Computed values

We ran PBEsol on orthorhombic SnSi2O6 [C222] ((001) in-plane biaxial strain of -0.8%) and found that its average volume per atom is 16 Å³/atom.
When Sn3GeO8 [C2/m] (+1% biaxial strain in the (001) plane) is calculated with PBE, the directionally averaged hole effective mass (harmonic mean) is 1.569 m₀.